Compound & System & Theory & Remark & Mixing energy relative to isostructural HfTiSe$_{4}$ and HfTiTe$_{4}$ sheets [meV atom⁻¹] \\
\hline
TiHfTe$_{2}$Se$_{2}$ & 2D slab & LDA & doubtful: it includes the strain energy of another functional's geometry & 13.73 \\